- TiN (100), bare, reaction Mo(MeCp)(CO)2(NO) → O* + C8H7MoNO2* (Mo(MeCp)(CO)2(NO) = dicarbonyl(methylcyclopentadienyl)(nitrosyl)molybdenum) at a full inhibitor layer of aniline (bound by aniline → C6H6N* + ½ H2; 4.5 per nm²), 1.78 nm² cell, gas at 10 Pa: transition-state theory on optB88-vdW//r²SCAN+rVV10 (remark: not checked against measurements; from a constrained structure, not a true saddle; with estimated vibrations) log10 of the reaction probability per collision (250 °C) -36.6